Calculated properties

- ScIrCoAl [I-4m2, #119]: r²SCAN length of lattice vector a 4.304 Å, cell parameter along the c axis 6.082 Å, D_calc 9.522 g/cc, average nearest-neighbour interatomic distance 2.635 Å, mean bond length at the Al site for 8-fold coordination 2.635 Å
- RuPd2NiGe2 [P-4m2], +0.5% uniaxial strain along [001]: HISS electronic DOS in a window of about ±0.2 eV centered on the Fermi energy 0.433 states/eV per atom
- Ag2ZnSnS4 [Pc], +1.5% biaxial strain in the (001) plane: r²SCAN strain energy 2.644 meV/atom, average in-plane normal stress (+ tensile, − compressive) 1.232 GPa
- ordered PbS0.2Se0.6Te0.2 [R3m, #160]: HSE12 computed lowest direct bandgap 0.888 eV
- YPt6Sb [P4/mmm]: PBEsol formation energy from the elements -0.57 eV per atom
- ScInAl2O6 [P-3m1]: LAK harmonic mean of the directional hole effective masses 1.633 m_0
- Ti2Co2Cu [Immm, #71]: r²SCAN (remark: without LO-TO splitting) highest phonon wavenumber at q = 0 (without LO–TO splitting) 329 cm⁻¹
- Al5P2As3 [Imm2]: PET-OMat-S+D3(BJ) (machine-learned potential) compression modulus 79 GPa
- ZnGa3Si4 [Imm2, #44]: PBEsol formation energy from the elements 0.25 eV per atom
- Ca2MoO5 [C2, #5], at 6 GPa: HSE06 minimum optical phonon frequency ω_min at the Γ point (imaginary modes negative) 164.2 cm⁻¹
- Pb3Zn2S2Se3 [R3m, #160]: LC-ωPBE volume per atom 26.1 Å³ per atom
- NiAg4 [I4/m]: RPA@r2SCAN formation energy from the elements 0.13 eV per atom